First-principles data

compound, space group, system, method, remark, hole effective mass (harmonic mean over directions) [mₑ]
monoclinic SnSiN2O, Cc, -, mBJ, doubtful, 2.540
β-Si3N4, P63/m, -, GGA-PBE, -, 1.002
monoclinic GeSi3, Cm, "ε_[001] = +2%, uniaxial", RPBE, -, 0.259
trigonal ZrSiC2, P3m1, -, GGA-PBE, doubtful, 1.182